Computed values

| Formula | Space group | System | Functional | Remark | Result |
|---|---|---|---|---|---|
| AlGa3N2Sb2 | Cm | - | SevenNet-l3i5 (machine-learned potential) | doubtful: it includes the strain energy of another functional's geometry | formation energy from the elements 0.0 eV/atom |
| Zn2SSe | #156 | under biaxial strain of +1.5% in the (0001) plane | HSE06@PBE | - | calculated electronic band gap 2.5 eV |
| Li6SbBi | #166 | - | PET-OMAD-S+D3(BJ) (machine-learned potential) | - | elastic stiffness constant C44 23.18 GPa; νH 0.206; polycrystalline longitudinal elastic wave velocity vl 3.870 km s⁻¹; polycrystalline shear wave velocity 2.354 km s⁻¹; θD from the mean sound velocity 305.9 K |
| TiBiFe2O6 | #146 | under an applied pressure of 6 GPa | PBE | - | calculated electronic band gap 0.0 eV |